Computed values

With r2SCAN+rVV10 on rescaled r2SCAN geometries, we obtain for bromine trapped by the nitrogen vacancy in cubic zirconium nitride (space group Fm-3m, No. 225) (Br neighboring 6 Zr and 12 N, vacancy creation included, reference states: Br2(g) for added Br, elemental nitrogen for removed N) (remark: not checked against measurements) a solution energy without ZPE correction of 6.37 eV and a heat of solution with the ZPE correction calculated in r2SCAN of 6.41 eV.
Calculations on Hf-site Sc (Sc_Hf) in hafnon (hafnium silicate) (charge +1, spin 1, about C1 symmetry, nucleus: Sc with 8 O at 2.05 to 2.77 Å, part of the defect, 2.29 Å from the atom with the most spin) with PBEsol on HSE06 geometries (remark: a lower, rearranged state exists) yield a Voronoi spin population of the atom of -0.006 electrons.
Calculations on brittle cleavage on a (111) plane containing an interstitial hydrogen layer in cubic carbon (space group Fd-3m, No. 227) (1 H per 2 primitive in-plane unit cells (planar density 9.12 × 10¹⁴ cm⁻²), electrically neutral cell, fracture plane between layers initially 1.54 Å apart) with PBEsol on rescaled r2SCAN geometries (remark: not checked against measurements; may be of another magnetic state; may depend on the slab's thickness; the guests' form in the crystal is probably only metastable; less certain, as the guest may lift the face's reconstruction) yield an E_seg per H atom (bulk → relaxed cleavage surface, negative values weaken cohesion) of -4.73 eV, a relative change in relaxed work of separation with respect to the pure crystal of -90.0 % and a Griffith work of fracture after relaxation (both fracture surfaces together) of 0.770 J m⁻².
With PBEsol on r2SCAN geometries, we obtain for interstitial Ge in amorphous Si2N2O (EF halfway between the valence and conduction band edges) (remark: not checked against measurements; a learned potential made the glass; no lower charge was tried; the guest binds to a flaw of the glass in some cells) an equilibrium charge state of 0.00 e.
Calculations on Al-terminated θ-CuAl2(001)/TiN(001) coincidence interface with Cu on the Al site (antisite coverage of 1 per 0.72 nm², lattice matching 1:4 (surface cells), θ = 0°, ε(TiN) = 0.3%, 0.3%) with DFT-PBEsol (remark: the same calculation in r2SCAN missed its lab check; an idealized interface, with no sites tried inside the TiN) yield a work-of-separation change per antisite atom, Rice–Wang, TiN fracture surface (embrittling if negative) of 2.76 eV.
With ωB97X-D3(BJ), we obtain for the transition state of the gas-phase ligand exchange Rh(EtCp)(cod) + AlCl3 → Rh(cod)Cl + Al(EtCp)Cl2 (singlet path, step 1 of 2; cod: 1,5-cyclooctadiene) a magnitude of the imaginary vibrational frequency of 64 1/cm and a sum of Hirshfeld atomic charges Σq over the fragment from reactant 1 of 0.37 e.
With G0W0@ωB97X-D3(BJ)//ωB97X-D3(BJ), we obtain for gaseous Pt(NH2)(acac) (name: (acetylacetonato)(amido)platinum) (remark: not checked against measurements) an ionization energy of occupied level 13, counted from the highest, degenerate levels grouped of 14.7 eV, an ionization energy of occupied level 14, counted from the highest, degenerate levels grouped of 14.8 eV, an ionization energy of occupied level 15, counted from the highest, degenerate levels grouped of 15.1 eV, an ionization energy of occupied level 16, counted from the highest, degenerate levels grouped of 15.4 eV, an ionization energy of occupied level 17, counted from the highest, degenerate levels grouped of 16.4 eV and an ionization energy of occupied level 18, counted from the highest, degenerate levels grouped of 16.5 eV.
Calculations on the gas-phase dissociation MnEt(CO)4 → MnEt(CO)3 + CO with PBE0-D3(BJ)//ωB97X-D3(BJ) (remark: not checked against measurements) yield an energy required to break the bond at T = 0 K of 1.52 eV.
Calculations on the reaction Ge-Ge + HF → Ge-F + H-Ge of one molecule with one Ge-Ge bond in non-crystalline GeSe (lowest located in a site search for this bond type) with PBE0-D3(BJ) on r2SCAN+rVV10 geometries (remark: the same calculation in r2SCAN+rVV10 missed its lab check on reaction energies; a learned potential made the glass) yield an energy of the product minus that of the free molecule plus the empty glass of -0.06 eV.
With rev-vdW-DF2//r2SCAN+rVV10, we obtain for the removal of one surface atom as CO2(g) on 4H-SiC(000-1) with one H on each top C atom, after adsorbing 6.1 O per nm² (cell area 0.98 nm²) (remark: not checked against measurements; a rebuilt layer, which a real surface needn't reach; an upper bound; on the hexagonally stacked one of this polytype's two terraces; this coverage is unstable against its neighbours, or a lower structure was missed) a minimum removal energy over the sites sampled, any ligands coming from the surface of -0.29 eV.
Calculations on diffusive transport of silicon along the Al(111)/TiN(111) coincidence interface (TiN terminated by Ti) (13:12 coincidence cell, rotation angle 16.1°, TiN strained by -1.7% and -1.7%) with DFT-r2SCAN (remark: this method missed its lab check; an idealized interface; may depend on the cell's width) yield an activation energy in the easiest direction minus the bulk value of 0.19 eV and an effective boundary activation energy with segregation, Qgb + E_seg, minus the bulk activation energy (lowest-Q direction) of -0.44 eV.
With HSE06 on r2SCAN geometries, we obtain for amorphous SiO2 with one OH group to six Si, containing one interstitial Ge atom (averaged over the lowest-energy site in each cell) (remark: not checked against measurements; the glass is a bond-switching model) a charge-state transition level (2+/0) referenced to the VBM of 3.16 eV.
With r2SCAN on r2SCAN+rVV10 geometries, we obtain for one Xe atom in FSG dielectric (SiOF) with [F] = 7 at.% (Si36F8O68) (at one cell's bottleneck, in a ring of 10 Si and 10 O atoms, centred 1.55 Å from the nearest atom of the undisturbed glass, closest contact Xe to F 2.80 Å) (remark: not checked against measurements; the glass is a bond-switching model) a permeation energy barrier ΔE_perm (top of the easiest pathway through the glass, with the free gas as zero) of 2.51 eV and a migration energy Em (deepest site to the peak of the lowest-barrier path across the glass) of 2.44 eV.
Calculations on Nb on Hf's site next to interstitial N in monoclinic HfO2 (space group P21/c) (charge -1, spin 1/2, about C1 symmetry, nucleus: Hf with 7 O at 2.03 to 2.27 Å, 3.95 Å from the atom with the most spin) with DFT-HSE06 (remark: hardly checked against measurements for such a metal; this charge is never the stable one; the isotropic part lacks core polarization) yield a ¹⁷⁷Hf HFC principal value Aii (lowest in magnitude) of 5.38 MHz, an intermediate-magnitude principal value of the ¹⁷⁷Hf hyperfine tensor of 5.56 MHz and a largest-magnitude principal value of the ¹⁷⁷Hf hyperfine tensor of 6.18 MHz.
Calculations on intergranular diffusion of Pt along the Σ5 (210)[001] symmetrical tilt boundary in fcc Rh with DFT-r2SCAN (remark: this method missed its lab check) yield a Pt–V pair migration energy along [001] (Rh sites) of 1.24 eV, a Pt–V pair migration energy along [1-20] (Rh sites) of 1.44 eV, a platinum interstitial or interstitialcy migration barrier in the [001] direction of 1.21 eV and a platinum interstitial or interstitialcy migration barrier in the [1-20] direction of 1.55 eV.
With DFT-r2SCAN, we obtain for R3m InGaZnO4 with 11.1% of the Ga atoms replaced by La (1.4×10²¹ cm⁻³) (host crystal with unmixed Ga and Zn layers at its undoped r2SCAN lattice constants, regularly spaced neutral dopants, without spin-orbit effects) (remark: not checked against measurements) a VBM shift upon doping, with host-core alignment of 0.025 eV, a remaining spectral weight at the top of the valence band of 92 %, a fraction of the valence band edge state on lanthanum of 0.2 %, a ΔEC on doping (host-core aligned) of 0.155 eV, a Bloch character retained by the conduction band edge of 89 % and an atom-projected weight of La at the conduction band edge EC of 1.0 %.
With DFT-r2SCAN, we obtain for CdTe (F-43m) with N replacing 6.25% of the Te atoms (9.0×10²⁰ cm⁻³) (non-SOC calculation, ordered array of charge-neutral dopants, undoped r2SCAN+rVV10 cell parameters) (remark: the same calculation in HSE06 missed its lab check) an upward shift of the absorption onset energy of 0.007 eV, a hole conductivity effective mass of 0.702 m0 and an ωp (unscreened) of 1.33 eV.
Calculations on a S-on-Zn antisite (S_Zn) in cubic zinc sulphide (N↑ − N↓ equivalent to 1 μB at q = +1 and 0 μB at q = 0) with DFT-r2SCAN (remark: such values missed their lab check) yield an E(q = 0, Req of q = +1) − E(q = 0, Req of q = 0) of 0.64 eV.
Calculations on an O vacancy with added F near the interface of HfO2/SiO2 on Si(001) (0.1 Å into the amorphous SiO2 from interface 1, the upper (001) face of Si against SiO2) with DFT-HSE06 (remark: one site in one model) yield a total spin magnetisation in charge state 0 of 1 μ_B, a nearest-neighbor distance of the F atom, to Si, charge state 0 of 1.620 Å, a Q(F) from IAO analysis, charge state 0 of -0.54 e and a maximum Hirshfeld spin moment on a single atom (Si), charge state 0 of 0.47 μ_B.
With DFT-PBEsol, we obtain for Ni on Au's site at the 1/2⟨110⟩ 60° dislocation in Au (space group Fm-3m) (Burgers vector 1/2⟨110⟩, line along ⟨110⟩, glide plane (111), one defect per 8.7 Å of line) (remark: the same calculation in r2SCAN missed its lab check in other metals) a binding energy to the dislocation (positive = attractive) of 0.13 eV.
Calculations on an In atom (bonded to 5 O; to 6 O without the defect; 2.45 Å from the defect) at an O vacancy (charge +2; the missing O was bonded to 4 In; nearest metals In at 2.2 Å, In at 2.4 Å, In at 2.5 Å, In at 2.5 Å and In at 3.0 Å) in amorphous In-Ga-Zn oxide (In:Ga:Zn = 3:2:1) with DFT-r2SCAN (remark: not checked against measurements; a learned potential made the glass; without the cell's charged background, about 0.2 eV higher per unit of positive charge; with the core hole its sign may differ) yield an In 1s XPS binding energy shift (initial-state approximation) referenced to the mean of all In sites in the defect-free film of 0.43 eV and a ΔEB(In 1s, initial state) with respect to the same site in the defect-free cell of 0.52 eV.
With ωB97X-D3(BJ), we obtain for the pre-reaction complex of the gas-phase protolysis NbCl2F3 + HCl → NbCl3F2 + HF (singlet state) a Nb-F bond length (bond that breaks during the reaction) of 1.87 Å, a MBO(Nb–F) for the bond broken during the reaction of 0.91, a H-Cl bond length (bond that breaks during the reaction) of 1.29 Å, a MBO(H–Cl) for the bond broken during the reaction of 0.95, a niobium–chlorine distance for the bond that the reaction forms of 2.87 Å and a Mayer bond order of the Nb–Cl bond formed in the reaction of 0.32.
With optB88-vdW//rev-vdW-DF2, we obtain for SiH2Cl2 adsorbed on Si-terminated MnP-type RhSi(011) (axes b < a < c) precovered with 4.4 CH2CHCH2 per nm² (A = 1.58 nm²) (remark: the same calculation in rev-vdW-DF2 missed its lab check on clean surfaces) a binding energy to the surface (negative if bound) of -0.50 eV.
With DFT-PBEsol, we obtain for W substituting for Si at the Σ9 (221)[1-10] symmetric tilt grain boundary in fluorite CoSi2 (one solute atom per 1.27 nm²) (remark: not checked against measurements) a Rice-Wang ΔW_sep per solute, no solute migration to a better surface site after cleavage (< 0 embrittling) of 1.98 eV.
Calculations on an orthorhombic (Pca2_1) HfO2(001) ferroelectric capacitor with Ti-terminated TiN(111) electrodes at zero bias (8 cation planes thick, rock-salt TiN strained to fit the film, abrupt single-domain model, polarization counted from cubic fluorite, with 1/2 O removed and 1/2 F added for each outermost cation at its top interface, polarized toward the top interface) with r2SCAN+rVV10 (remark: not checked against measurements) yield an out-of-plane electric field in the film (negative when opposite to the polarization) of -0.7 MV/cm.
Calculations on an O atom (bonded to Si of the surface; accepting an H bond from N) of reacted O3 (split into OH (with H from the slab, on Si), O (on Si) and O (on N)) on β-Si3N4(0001) with 6.0 Si-H and 6.0 NH per nm² (coverage 0.67 per nm²) with HSE06 ΔSCF on r2SCAN+rVV10 geometries (remark: its lab check passed, but had no case like this; other products may be lower; less sure, as electrons probably drifted into a level that the hole pulls down) yield a BE(O 1s) relative to E_vac of the surface prior to adsorption (single-line experimental calibration) of 533.17 eV.
Calculations on a Ta atom (bonded to 5 N at 2.08 to 2.75 Å and 1 Cl at 2.48 Å; bonded to the added Cl; in the electrode's outer plane) at Cl on O's site (2.2 Å into the monoclinic HfO2(001) from the electrode's outer plane) in a stack of TaN(001)/m-HfO2(001)/TaN(001) stack with LAK ΔSCF on r2SCAN geometries (remark: atoms' shifts narrowly missed their lab check; one small model of the interface; the stack has a lower, rebuilt form) yield a ΔEB(Ta 4f) relative to the same atom in the defect-free system of -0.14 eV.
Calculations on N diffusion along the Σ7 (321)[-111] symmetric tilt grain boundary in bcc Mo with DFT-r2SCAN (remark: this method missed its lab check) yield an excess energy of N on a substitutional site over the most favorable N configuration there of 1.30 eV and an excess energy of N on an interstitial site over the most favorable N configuration there of 0.00 eV.
With G0W0@ωB97X-D3(BJ)//ωB97X-D3(BJ), we obtain for gaseous CHBr3 (name: tribromomethane) (remark: not checked against measurements) an ionization energy of occupied level 6, counted from the highest, degenerate levels grouped of 20.9 eV, an ionization energy of occupied level 7, counted from the highest, degenerate levels grouped of 24.9 eV and an ionization energy of occupied level 8, counted from the highest, degenerate levels grouped of 27.4 eV.
Calculations on a Zn atom (bonded to 4 O; 2.52 Å from the defect) at interstitial H (charge -1; as a hydroxyl; nearest metals Ga at 2.4 Å, Zn at 2.5 Å, Zn at 2.5 Å, Zn at 2.7 Å and Zn at 2.7 Å) in a-Ga-Zn-O (cation ratio Ga:Zn = 1:2) with HSE06 on r2SCAN geometries (remark: such values missed their lab check; a learned potential made the glass; metals trap two of the electrons, and in HSE06 such forms are almost never as stable as charge +1; includes a lasting rearrangement of the glass; the sign means little, as η is near 1) yield a ⁶⁷Zn quadrupole coupling C_Q (eQV_zz/h) of -24.9 MHz.
With r2SCAN+rVV10//rev-vdW-DF2, we obtain for the reaction Ti(CH3)2Cp2* + H* → Ti(CH3)2(Cp)* + CpH* on Si/Ti-terminated C54-TiSi2(131) (axes a < b < c) (remark: this method puts whole depositions too far uphill) a ΔE_rxn (species adsorbed separately) of -1.38 eV.
With RPBE on r2SCAN+rVV10 geometries, we obtain for a w-AlN(0001) capacitor (Pt(111) electrodes, shorted, V = 0) (8 cation planes thick, fcc Pt strained to fit the film, abrupt single-domain model, with 2/3 N added for each outermost cation at its top interface, polarized toward the top interface) (remark: not checked against measurements; an electrode reconstructed; an electrode reconstructed in the reference capacitor; includes any change in the interface's reconstruction) an energy of the N-enriched interface relative to the stoichiometric one (N2 reservoir at 0 K, no corrections) of 1.35 eV per N added.